DFT results

With rev-vdW-DF2, we obtain for the reaction ZrBr4* + Al* → ZrBr3* + AlBr* on Al-terminated D023-ZrAl3(110) (remark: this method missed its lab check; the saddle is only one stage's, and another may be higher; the barrier may be too low, as DFT didn't follow the whole path; DFT didn't follow the whole path) an activation barrier from the separately adsorbed reactants of 0.91 eV. With PBEsol ΔSCF on r2SCAN+rVV10 geometries, we obtain for an O atom (bonded to C; O-C 1.14 Å; one of 2 alike) of intact adsorbed dicobalt hexacarbonyl tert-butylacetylene on bare β-Si3N4(0001) (coverage 0.67 per nm²) (remark: its lab check passed, but had no case like this; the surface is metastable, as it has a lower form; partly dissociated, with a bond stretched by over 18%; at best metastable, as a reacted form is lower; a bond of the surface opens; less sure, as electrons probably drifted into a level that the hole pulls down) a core-level O 1s binding energy (from the vacuum level of the adsorbate-free surface, calibrated to one measured line) of 538.88 eV. Calculations on Nb on Ba's site in tetragonal BaTiO3 (P4mm) with DD-RSH-CAM (remark: the perfect host is probably unstable at 0 K) yield a distance from the Nb atom to its nearest neighbour, O (charge +3) of 1.90 Å, a displacement of the Nb atom from the lattice site (charge +3) of 1.02 Å, a distance from the Nb atom to its nearest neighbour, O (charge +2) of 1.95 Å, a displacement of the Nb atom from the lattice site (charge +2) of 1.01 Å, a distance from the Nb atom to its nearest neighbour, O (charge +1) of 1.95 Å and a displacement of the Nb atom from the lattice site (charge +1) of 0.98 Å. With r2SCAN+rVV10 on r2SCAN geometries, we obtain for an extra Ag atom in amorphous Zr2Al2O7 (charge -1, Fermi level at mid-gap, mean over cells' lowest sites) (remark: not checked against measurements; a learned potential made the glass; charge or spin leaves the guest in some cells) a solution energy (against bulk Ag) of 3.95 eV and a solution energy (against a free Ag atom) of 0.78 eV. Calculations on the gas-phase dissociative ionization e⁻ + CoCp(vtms) → CoCp⁺ + SiMe3(vinyl) + 2 e⁻ (vtms: vinyltrimethylsilane) with ωB97M-V//ωB97X-D3(BJ) (remark: not checked against measurements) yield a thermochemical threshold energy at 0 K of 8.60 eV. Calculations on the decomposition of surface-bound Pt(CH2CHCH2)2 to surface-bound Pt(CH2CHCH2)(CH2CHCH) and H on Si-terminated PtSi(011) (b < a < c) bearing an Si precoverage of 15.8 per nm² (1.58 nm² cell) with rev-vdW-DF2 (remark: the surface itself rearranges; the layer rearranges into a higher form than its reference, and a lower one may exist; the search may have missed a lower arrangement of the layer) yield a C-H distance in the transition state (breaking bond) of 1.75 Å, a magnitude of the transition state's imaginary frequency (rigid slab) of 685 cm-1, a net Bader charge on the adsorbate in the transition state of -1.79 e and a zero-point correction to the forward barrier of -0.16 eV. Calculations on the surface reaction Al(CH3)3(a) → Al(CH3)2(a) + CH3(a) on Al-terminated Al3Ta(110) with I preadsorbed at 5.7 atoms nm⁻² (1.4 nm² cell) with rev-vdW-DF2 (remark: this method missed its lab check on clean surfaces' barriers; an adsorbed state may be short-lived; the layer rearranges into a higher form than its reference, and a lower one may exist; only an estimate, as no saddle converged) yield a reverse activation barrier from the separately adsorbed products of 0.60 eV. With harmonic transition-state theory on rev-vdW-DF2, we obtain for the reaction Co(iPr-amd)2* → Co(CH3CH(CH3)NC(CH2)NCH(CH3)CH3)(iPr-amd)* + H* on Si-terminated CoSi2(111) precovered with 4.0 CH3 per nm² (1.49 nm² cell, iPr-amd: N,N'-diisopropylacetamidinate) (remark: this method missed its lab check on clean surfaces' barriers; may be too fast, as any rise to the separated fragments isn't counted) a log10 of the forward rate constant in s⁻¹ (200 °C) of -0.5, a log10 of the forward rate constant in s⁻¹ (300 °C) of 1.7, a log10 of the forward rate constant in s⁻¹ (400 °C) of 3.3 and a log10 of the reaction probability per collision from the gas (300 °C, if the layer doesn't block it) of -6.6. Calculations on a S substitutional on P next to an In monovacancy in InP (charge 0, spin 1, about Cs symmetry, nucleus: S with 3 In at 2.54 to 2.55 Å, part of the defect, 4.33 Å from the atom with the most spin) with DD-PBE0 on HSE06 geometries (remark: the ground state is unsure; the isotropic part lacks core polarization) yield an isotropic ³³S hyperfine coupling a of 0.42 MHz and an axial ³³S hyperfine coupling b (A∥ = a + 2b) of 0.34 MHz. With HSE06-D3//r2SCAN+rVV10, we obtain for CoCp(CO)2 adsorbed on aminated monoclinic HfO2(001), with 3.8 bridging NH2 and 3.8 bridging OH per nm² (coverage 0.95 per nm², reacted: CoC7H7NO2 (with NH2 from the surface, on Hf)) (remark: not checked against measurements; the surface is metastable, as it has a lower form; other products may be lower) a reactive adsorption energy from the gas (negative if exothermic) of -0.82 eV. Calculations on the aqueous reaction Si(NHSiH3)2(NH2)-NH2 + H3PO4 + H3O⁺ (Si–N cleavage, silicon nitride cluster model) (3 further explicit waters, etchant at 1 mol/L, its parts already together, associative path) with ωB97M-V/C-PCM//B3LYP-D4 (remark: this method missed its lab check; the change with temperature is unreliable; ωB97M-V's Si-N barriers are far below those from measured etch rates) yield a log10 of the Eyring rate per bond in s⁻¹ (80 °C, 1 mol/L of preassociated etchant) of 10.0 and a log10 of the Eyring rate per bond in s⁻¹ (160 °C, 1 mol/L of preassociated etchant) of 10.7. With PBEsol on HSE06 geometries, we obtain for Ca on Y's site next to Ge on Y's site in cubic Y2O3 (Ia-3) (charge +2, spin 1, on the Y site with 6 O at a mean 2.28 Å and the Y site with 6 O at a mean 2.28 Å, about C1 symmetry, nucleus: O with 4 Y at 2.21 to 2.37 Å, 6.49 Å from the atom with the most spin) an isotropic ¹⁷O hyperfine coupling a of -5.96 MHz, an axial ¹⁷O hyperfine coupling b (A∥ = a + 2b) of -11.3 MHz, a quadrupole coupling eQVzz/h of ¹⁷O of -2.27 MHz and a net spin on the atom (in its Voronoi cell) of 0.148 electrons.